With rVV10, we obtain for C3H5AuFAs (space group P2_1/m) a formation enthalpy of 0.0 eV per atom.
With r2SCAN, we obtain for ZrTiPt2Si2 (space group P-4m2) a volume per atom of 18 Å³ per atom.
Calculations on Rh2CoPb (space group I4/mmm) ([001]–[100] shear strain: +4.5%) with PBEsol yield a mean NN distance of 2.655 Å, a shortest Pb–X distance (X in the first shell) of 2.677 Å and a longest Pb bond length in the first coordination shell of 2.857 Å.
Calculations on BiP (space group P2_1/m) (pressure: 0.5 GPa) with MACE-MPA-0 (machine-learned potential) (remark: doubtful) yield a volume per atom of 27 Å³ per atom.
Calculations on YRhH6 (space group R-3m) with PET-OMat-S (machine-learned potential) yield a VRH shear modulus G of 38.73 GPa, a Young's modulus (Voigt–Reuss–Hill average) of 97.40 GPa, a C11 of 137.4 GPa, a C12 of 34.40 GPa, a C13 of 36.39 GPa and a C33 of 115.0 GPa.
With PBEsol, we obtain for BaZrO3 (space group R-3) a bulk modulus B_0 of 106 GPa.
Calculations on Hg2TlAlCl4 (space group Cm) with DD-r2SCANH yield a calculated E_g^dir of 2.427 eV.
With r2SCAN+rVV10, we obtain for Ti4CuNi (space group P4/mmm) (pressure: 4 GPa) a D(E) averaged from about 0.2 eV below to about 0.2 eV above E_F of 0.596 states/eV per atom.